r2SCAN+rVV10 gives Pm-3m ErMg(100) on Fm-3m TiC(100) a W$_{sep}$ of 2.36 J m⁻², a shortest nearest-neighbour distance across the interface of 2.35 Å and a contact potential difference Φ(ErMg) − Φ(TiC) of -1.54 eV.
r2SCAN+rVV10 gives Fm-3m BaS(100) on Fd-3m Si(100), fit 3 a shortest nearest-neighbour distance across the interface of 2.20 Å and a dipole-induced potential shift at the interface of -1.82 eV.
r2SCAN+rVV10 gives Pa-3 MgTe2(110) on F-43m GaAs(110) a W$_{sep}$ of 0.718 J m⁻², a shortest nearest-neighbour distance across the interface of 2.68 Å and a dipole-induced potential shift at the interface of -0.122 eV.
r2SCAN+rVV10 gives hexagonal MgMoN$_{2}$(10$\bar{1}$2) grown on rhombohedral barium titanate (11$\bar{2}$0) a W$_{sep}$ of 1.50 J m⁻², a shortest nearest-neighbour distance across the interface of 1.93 Å and a dipole-induced potential shift at the interface of 0.866 eV.
r2SCAN+rVV10 with HSE06 band edges gives rhombohedral NaInSe$_{2}$(10$\bar{1}$4) covered by cubic palladium diantimonide (100) (remark: this method failed a lab check: a barrier's change between two metals on one substrate) an n-SBH of 0.358 eV and a p-SBH of 1.42 eV.
r2SCAN meta-GGA predicts that the Sr$_{5}$Si$_{3}$/germanium(111) interface has an interface energy E$_{int}$ of -0.0276 J m⁻².
r2SCAN with hybrid band edges gives amorphous Al0.9La0.1O0.91N0.39 on GaN (remark: a learned potential made the glass; this method failed a lab check: barrier for electrons) a conduction band offset (Al$_{0.9}$La$_{0.1}$O$_{0.91}$N$_{0.39}$ minus GaN) of 2.11 eV.
r2SCAN with HSE06 band edges gives a MoW gate electrode on hafnium oxide (remark: a learned potential made the glass; doubtful) a p-SBH of 3.98 eV.